Simulation summary

- ZrO2(-111) (monoclinic, hydroxylated, bridging OH at 4.5 nm⁻²), surface Zr atom (bonded to 7 O and H, and to Si of the adsorbate; 1.2 Å below the adsorbate-free surface's top heavy atom) beside reacted SiH2I2 (split into SiH2 (on O and Zr), I (on Zr) and I (with no bond to the surface)), coverage 0.75 per nm²: PBEsol ΔSCF on r²SCAN+rVV10 geometries (remark: its lab check passed, but had no case like this; other products may be lower; less sure, as electrons probably drifted into a level that the hole pulls down; less sure for a transition metal in a compound) Zr 3d5/2 chemical shift referenced to the substrate's own Zr 3d5/2 line 0.23 eV
- gas-phase DEA reaction RuO(OH) + e⁻ → Ru(OH)⁻ + O: B2GP-PLYP-D3(BJ)//ωB97X-D3(BJ) (remark: not checked against measurements; a ground state's spin is unsure) 0 K thermochemical limit for the reaction 4.55 eV
- benzotriazole adsorbed on Ru(0001), with a full layer of H in fcc hollows, coverage 0.99 per nm², intact: r²SCAN+rVV10 surface distortion energy 0.00 eV, ΔE_def of the adsorbate 0.00 eV, interaction energy of the deformed adsorbate and surface -0.76 eV, non-local van der Waals contribution to the adsorption energy -0.55 eV
- gas-phase reaction Co(EtCp)2 + HF → Co(EtCp)F + EtCpH: transition-state theory on PBE0-D3(BJ) (remark: not checked against measurements; a ground state's spin is unsure; the products need a change of spin; the barrier from the reactants' complex may be much higher) log10(k′/s⁻¹), with k′ the pseudo-first-order rate constant at 100 Pa co-reactant and 200 °C -5.2, log10(k′/s⁻¹), with k′ the pseudo-first-order rate constant at 100 Pa co-reactant and 300 °C -3.8, log10(k′/s⁻¹), with k′ the pseudo-first-order rate constant at 100 Pa co-reactant and 400 °C -2.8
- the gas-phase dissociative electron attachment e⁻ + IrMeCl2 → IrCl2 + CH3⁻: CCSD(T)//ωB97X-D3(BJ) (remark: not checked against measurements) 0 K thermochemical limit for the reaction 2.30 eV
- an isolated pair of neutral Li atoms, lowest electronic state found: scalar-relativistic r²SCAN excitation energy from the lowest to the next electron configuration found at 0.9 Å 0.37 eV, excitation energy from the lowest to the next electron configuration found at 1 Å 0.34 eV, excitation energy from the lowest to the next electron configuration found at 1.1 Å 0.28 eV, excitation energy from the lowest to the next electron configuration found at 1.2 Å 0.18 eV, excitation energy from the lowest to the next electron configuration found at 1.3 Å 0.07 eV, excitation energy from the lowest to the next electron configuration found at 1.4 Å 0.07 eV
- amorphous In2O3, O atom (bonded to 3 In; 3.15 Å from the defect) at an O vacancy (charge +2; the missing O was bonded to 3 In; nearest metals In at 2.2 Å, In at 2.4 Å, In at 2.6 Å, In at 3.2 Å and In at 3.6 Å): LAK on r²SCAN geometries (remark: such values missed their lab check; a learned potential made the glass) oxygen-17 quadrupolar coupling C_Q 5.61 MHz
- GaN, pair made of a nitrogen interstitial and a substitutional aluminum impurity at the gallium site, charge 0, spin 1/2, about C1 symmetry, nucleus: Ga with 4 N at 1.86 to 1.93 Å, 1.86 Å from the atom with the most spin: PBEsol on HSE06 geometries ⁶⁹Ga quadrupolar coupling constant C_Q 12.0 MHz, site spin magnetisation (Voronoi-cell integration) 0.002 electrons
- rutile SnO2, pair made of a tin vacancy and a substitutional fluorine impurity at the oxygen site, charge -2, spin 1/2, about C1 symmetry, nucleus: Sn with 6 O at 2.06 to 2.08 Å, 3.57 Å from the atom with the most spin: DFT-HSE06 (remark: the isotropic part lacks core polarization) smallest-magnitude ¹¹⁹Sn A-tensor principal component 22.1 MHz, intermediate-magnitude principal value of the ¹¹⁹Sn hyperfine tensor 24.1 MHz, largest-magnitude principal value of the ¹¹⁹Sn hyperfine tensor 25.3 MHz
- V_O defect in the interface region of a-Al2O3 on a-InGaZnO4, 2.0 Å into the amorphous Al2O3 from interface 1: TASK (remark: one site in one model; a lower structure may be missing; the same calculation in HSE06 missed its lab check) thermodynamic transition level ε(+2/0) relative to the valence band maximum of amorphous InGaZnO4 2.13 eV
- amorphous In-Ga-Zn oxide (In:Ga:Zn = 5:1:3), In atom (neighbours O at 2.09, 2.22, 2.24, 2.30 and 2.45 Å; H at 1.79 Å; nearest metal In at 3.11 Å; 1.79 Å from the defect) at an O vacancy holding two H (charge 0; as two H on metals; the missing O was bonded to 3 In and 1 Zn; nearest metals In at 2.0 Å, In at 2.5 Å, Zn at 2.5 Å, In at 2.7 Å and In at 2.8 Å): DFT-r2SCAN (remark: such values missed their lab check, which had only other elements; a learned potential made the glass; includes a lasting rearrangement of the glass) indium-115 quadrupolar coupling C_Q -383 MHz, EFG tensor asymmetry 0.28
- the reaction C2H5* → CH3* + CH2* on Ir(111): rev-vdW-DF2 (remark: not checked against measurements) energy change of the surface reaction, each species adsorbed on its own 0.11 eV